Simulation summary

compound; symmetry; case; theory; remark; result
Nb2PdSi2; P4/mbm, no. 127; point defect Hf_Nb, on 1 of 12 sublattice sites; DFT-PBEsol; -; electronic density of states near the Fermi level (within about 0.4 eV) 0.526 states/eV per atom
WCo5(10-10); P-62m, no. 189; 3.8 Å slab; DFT-HSE06; doubtful: it includes the strain energy of another functional's geometry; surface energy per unit area 1.82 J/m^2